Computed values

PET-OMAD-S (machine-learned potential) predicts that a (100)-oriented surface of Sr$_{3}$As$_{2}$ (strontium arsenide) (Immm) (13.7 Å thick film) has an E$_{surf}$ of 0.68 J m-2.
DFT-r2SCAN predicts that the (010) surface of La2NiAu2 (C2/m) (8.0 Å film) has an E$_{surf}$ of 1.10 J m-2.
r2SCAN+rVV10 predicts that a Rb$_{2}$CaZn$_{2}$Se$_{4}$(010) slab (C2/m) (4.1 Å thick film) has an E$_{surf}$ of 0.44 J m-2.
AM05 gives a CaMg$_{2}$PBi(11$\bar{2}$0) slab (P3m1) (6.7 Å thick film) (remark: doubtful: it includes the strain energy of another functional's geometry) an E$_{surf}$ of 0.71 J m-2.
DFT-r2SCAN predicts that the (110) surface of Nb4VMn5 (P4/mmm) (6.3 Å film) (remark: doubtful) has an E$_{surf}$ of 2.12 J m-2.
r2SCAN+D3(BJ)-ATM predicts that a CaCdPH(11$\bar{2}$0) slab (P6$_{3}$mc) (10.5 Å thick film) (remark: doubtful: it includes the strain energy of another functional's geometry) has an E$_{surf}$ of 0.88 J m-2.
r2SCAN+rVV10 predicts that the (100) surface of Ta2VO6 (P42/mnm) (7.1 Å film) (remark: not the ground state) has an E$_{surf}$ of 1.60 J m-2.
PET-OMat-S (machine-learned potential) gives a (100)-oriented surface of LaGe (lanthanum monogermanide) (Cmcm) (6.8 Å thick film) an E$_{surf}$ of 1.00 J m-2.
PET-OMAD-S (machine-learned potential) gives a Zr$_{4}$GeC$_{2}$S(11$\bar{2}$0) slab (P$\bar{6}$m2) (6.7 Å thick film) an E$_{surf}$ of 2.20 J m-2.
DFT-PBEsol gives a Zr$_{3}$O$_{2}$(10$\bar{1}$1) slab (R$\bar{3}$c) (9.2 Å thick film) an E$_{surf}$ of 1.86 J m-2.
r2SCAN+SOC predicts that a Ca$_{2}$GaAl$_{2}$(010) slab (C2/m) (4.5 Å thick film) (remark: doubtful: it includes the strain energy of another functional's geometry) has an E$_{surf}$ of 0.90 J m-2.
DFT-r2SCAN gives a Hf$_{2}$ZrMo$_{3}$N$_{6}$(10$\bar{1}$0) slab (P$\bar{6}$2m) (8.8 Å thick film) an E$_{surf}$ of 2.34 J m-2.